hexagonal La₂O₃, nitrogen on the oxygen site, charge 0, spin 1/2, on the O site with 6 La at a mean 2.73 Å, about D3d symmetry, nucleus: La with 7 O at 2.36 to 2.74 Å, 4.78 Å from the atom with the most spin, mean of 6 alike
functional: r2SCAN on HSE06 geometries
remark: the isotropic part lacks core polarization
isotropic hyperfine constant a_iso of ¹³⁹La: 0.79 MHz
b(¹³⁹La) (A∥ = a_iso + 2b): 0.26 MHz